DFT results

Within r²SCAN + transition-state theory, oxygen vacancy in low-density amorphous InGaZnO$_{4}$ (5.53 g/cm³) (168-atom sample no. 8) (remark: a learned potential made the glass; not checked against measurements) is found to have a log₁₀(D / cm² s⁻¹) at 100 °C for E$_{F}$ = E$_{CBM}$, including trapping at q = 0 of -18.7, a log₁₀(D / cm² s⁻¹) at 200 °C for E$_{F}$ = E$_{CBM}$, including trapping at q = 0 of -15.1, a log₁₀(D / cm² s⁻¹) at 300 °C for E$_{F}$ = E$_{CBM}$, including trapping at q = 0 of -12.8 and a log₁₀(D / cm² s⁻¹) at 400 °C for E$_{F}$ = E$_{CBM}$, including trapping at q = 0 of -11.2.